Computed values

NH2NH on Cl-precovered Rh(111) (6.0 Cl/nm²), slab area 1.01 × 10⁻¹⁴ cm² per cell / rev-vdW-DF2 / shortest N–Rh bond length between adsorbate and surface 2.06 Å / maximum N–H bond distance in the adsorbate 1.04 Å / intramolecular N–N bond length of the adsorbed species 1.44 Å